Crystal  System  Functional  Remark  E_vac(modified) − E_vac(unmodified), each relative to the potential deep in the slab [eV]
a-HfO2 (initially 6.7 OH/nm²) with 3.3 OH/nm² replaced by Br  lateral cell area of 1.20 nm²  RPBE//r2SCAN+rVV10  a rebuilt layer, which a real surface needn't reach; one patch of a glass that a learned potential made  1.53